Crystal; Case; Theory; Remark; Result
θ-CuAl₂ with Ta substituted on Al sites at the (112)[1-10] symmetric tilt grain boundary; Al substitutional site, 3.1 Å off the boundary plane, 1 solute/0.83 nm²; DFT (r2SCAN); not checked against measurements; impurity segregation energy with respect to a substitutional lattice site in bulk CuAl₂ (negative if bound) -0.17 eV
Si substituting for Cu at the coincidence interface of Al-terminated θ-CuAl₂(001) with Ta-terminated WC-type TaN(0001); solute coverage 1 atom per 1.08 nm², 3:15 coincidence cell, 15° rotation, TaN strained 0.1% and -3.7%; DFT (r2SCAN); "not checked against measurements; an idealized interface, with no sites tried inside the TaN"; segregation energy at the most stable site, relative to a substitutional site in bulk CuAl₂ (negative = favorable segregation) -0.35 eV